Task: estimate the r²SCAN+U result for NbVO5 (P4/n).
Answer: formation energy -2.67 eV/atom

Q: What does r2SCAN meta-GGA give for YWO<sub>3</sub>N (#76)?
A: The formation energy is -2.56 eV/atom.

Q: What does r2SCAN meta-GGA give for SrAg<sub>2</sub>Si<sub>2</sub> (#139)?
A: The formation energy is -0.31 eV/atom.

Q: What does r2SCAN meta-GGA give for sodium phosphide (#198) (nonmagnetic calculation)?
A: The formation energy is -0.42 eV/atom.
Experimentally, Na3P (Na3As type, P63/mmc) has a formation enthalpy of -32 kcal/mol.

Q: What does rev-vdW-DF2 give for Ge<sub>3</sub>As<sub>2</sub>Te<sub>6</sub> (#160)?
A: The formation energy is -0.06 eV/atom.

Task: estimate the r²SCANh result for CaBiAlTiO<sub>6</sub> (#7).
Answer: formation energy -2.85 eV/atom

Q: What does r2SCAN meta-GGA give for Ag<sub>2</sub>AuGe<sub>2</sub>Si<sub>3</sub>P<sub>6</sub> (#121)?
A: The formation energy is -0.16 eV/atom.

Q: What does r²SCAN+rVV10 give for Tl2CdSiS4 (I-42m)?
A: The formation energy is -0.70 eV/atom.